wurtzite aluminum monophosphide by GFN1-xTB (tight binding) => cell volume per atom 21.5 Å^3/atom
Ca3H2I4 in I4/mmm, at 3 GPa by rVV10 => cell volume per atom 33.0 Å^3/atom
L10 NiCu, under uniaxial strain of +1% in the [110] direction by optB88-vdW => cell volume per atom 11.3 Å^3/atom
AuAg in P63/mmc by PET-MAD-S 1.6 (machine-learned potential) => cell volume per atom 21.1 Å^3/atom